Calculations on VFeRuIr [Pmmm] with r2SCAN meta-GGA yield a total magnetic moment per atom of 0.00 Bohr magnetons per atom. Calculations on Rh5Zn2GeB2 [P4/mbm] with r2SCAN meta-GGA yield a Bader volume averaged over Rh sites of 15.2 Å³, a Bader volume averaged over Zn sites of 11.0 Å³, a Bader volume averaged over Ge sites of 12.1 Å³ and a Bader volume averaged over B sites of 6.7 Å³. Calculations on MgNa<sub>2</sub>GeSe<sub>4</sub> [I-42m] with r2SCAN meta-GGA yield an electron effective mass m<sub>n</sub>* (density of states) of 0.48 m_e, an effective density of states in the conduction band at 300 K of 8.4e+18 per cm³, an energy offset of the second conduction band from the first of 2.03 eV, an effective hole mass of 0.93 m_e, a hole density-of-states effective mass of 1.2 m_e and a valence band effective density of states N<sub>v</sub> at 300 K of 3.3e+19 per cm³. Calculations on Ti<sub>2</sub>Mn<sub>6</sub>Ca<sub>7</sub>SrO<sub>24</sub> [Amm2] with r2SCAN+U yield a largest magnetic moment from the spin density integrated over an atomic sphere of 2.52 μ_B, a mean spin splitting ⟨ΔE<sub>s</sub>⟩ of the filled bands (topmost 1 eV) of 0.014 eV, an average spin splitting within 1 eV above the conduction band minimum of 0.007 eV and a stabilization energy of the best altermagnetic state over the best competing magnetic state of 1.9 meV per magnetic atom. Calculations on Ba3GaBi [C2/m] with r2SCAN+rVV10 yield a N(E<sub>F</sub>) including spin-orbit coupling of 0.21 per eV per atom. With r2SCAN meta-GGA, we obtain for BiCu7O12 [Im-3] a Pugh's ratio B/G of 2.18, a longitudinal speed of sound of 6.72 km s⁻¹, a shear sound velocity of 3.58 km s⁻¹, a mean sound velocity v<sub>m</sub> of 4.00 km s⁻¹, a Debye temperature of 560 K and a minimum lattice thermal conductivity of 1.7 W/(m K). With r2SCAN meta-GGA, we obtain for TmPd2Si2 [#139] an unscreened Drude plasma energy of 5.60 eV, a lowest principal unscreened plasma frequency of 4.78 eV, a first (lowest) plasmon energy of 16.49 eV, a plasmonic quality factor −ε<sub>1</sub>/ε<sub>2</sub> at 633 nm of 0.45, a solar-weighted absorptance of an optically thick sample of 39 % and a luminous transmittance T<sub>lum</sub> for a 10 nm thin film of 41 %. With r2SCAN meta-GGA, we obtain for AlBC [P-6m2] an ε<sub>1</sub> at 633 nm of 14 and an absorptive part ε<sub>2</sub> of the complex permittivity for 633 nm light of 22.